First-principles data

Compound	Space group	System	Theory	Remark	Result
trigonal Re1 S2 Te2 Ti1	No. 156	-	r2SCAN+D3(BJ)	-	calculated band gap 0.00 eV
cubic Al1 Br6 La1	No. 225	-	HSE	-	calculated smallest direct gap 3.482 eV
RaAl2Br6	R3	-	rVV10	-	highest zone-centre vibration of the computed cell 437.1 cm⁻¹
tetragonal Ag1 La5	No. 123	+1% biaxial strain in the (110) plane	HSE12s	without LO-TO splitting	top optical phonon 92 cm⁻¹
YScInN3	Imm2	-	PET-OMat-S (machine-learned potential)	-	energy of formation -1.13 eV per atom
LiSr2AuO4	P4/mmm	-	AM05	-	calculated band gap 1.31 eV
In3Al2GaP5Bi	Cm	-	optB86b-vdW	doubtful: it includes the strain energy of another functional's geometry	energy of formation -0.23 eV per atom
tetragonal Cs2 Mg1 S4 Si1	No. 121	-	PET-OMAD-S (machine-learned potential)	-	shear modulus (Hill average) 11.10 GPa; Young's modulus (Hill average) 29.06 GPa; elastic constant C11 44.90 GPa; elastic constant C12 9.92 GPa; elastic constant C13 6.13 GPa; elastic constant C33 108.1 GPa